bare Ir(111), ordered monolayer of the phosphonic acid C6H6F9O3P (R-PO(OH)2 → RPO3H* + ½ H2, R = 1H,1H,2H,2H-perfluorohexyl), 2.62 molecules per nm², 1 per cell
functional: r2SCAN+rVV10 on rev-vdW-DF2 geometries
remark: not checked against measurements
substrate workfunction (WF) before SAM deposition: 5.65 eV

clean aluminum (111) surface, ordered monolayer of the alkyne C10H18 (R-C≡CH → RCC* + ½ H2, R = octyl), coverage 4.84 molecules nm⁻², 1 per surface cell
functional: optB88-vdW on rev-vdW-DF2 geometries
remark: not checked against measurements; noisy by about 0.05 eV
substrate workfunction (WF) before SAM deposition: 4.26 eV